First-principles data

non-crystalline HfO₂ carrying 6.7 OH per nm² of surface, surface Hf atom (bonded to 6 O, and to Cl of the adsorbate; 3.1 Å below the adsorbate-free surface's top heavy atom) beside intact adsorbed SiCl4, surface coverage 0.84 nm⁻² by r2SCAN ΔSCF on r2SCAN+rVV10 geometries (remark: its lab check passed, but had no case like this; one small patch, and a learned potential made the glass; its calibration, in a metal, may not carry over; at best metastable, as a reacted form is lower; less sure for a transition metal in a compound) => Hf 4f7/2 XPS binding energy referred to the vacuum level of the surface before adsorption and calibrated to a single measured peak 21.09 eV